Calculated properties

HfMnAu4 (space group P4/mmm) (at 4 GPa) was studied in PBEsol, where its density of states N(E) averaged over approximately EF ± 0.2 eV equals 0.430 states/eV per atom, its spin polarisation in the vicinity of the Fermi level equals 15.93 % and its largest on-site spin moment equals 3.947 μB.
Within r2SCAN, BaCdB2O5 (space group C2) is found to have a CBM effective mass of 0.55 m_0.
Al3InPAsSb2 (space group Amm2) was studied in HSE06, where its ΔHf equals -0.37 eV atom⁻¹.
Within PBEsol, Pb3CdSe4 (space group C2/m) ((010) in-plane biaxial strain of -2.25%) is found to have a V/N of 26.2 Å³ per atom.
Within HISS+SOC, WMoRu5Ir (space group Amm2) is found to have a density of states N(E) averaged over approximately EF ± 0.2 eV of 0.578 states/eV per atom.
Within B3PW91, CaMg2P2 (space group P-3m1) is found to have a calculated band gap Eg of 2.55 eV.
ordered Mg0.5Cd0.5S (space group R3m) ((0001) in-plane biaxial strain of +1.5%) was studied in PBEsol+D3(BJ), where its calculated band gap Eg equals 2.02 eV.
BaMgCu2P2 (space group P-3m1) was studied in AM05, where its density of states N(E) averaged over approximately EF ± 0.2 eV equals 0.119 states/eV per atom.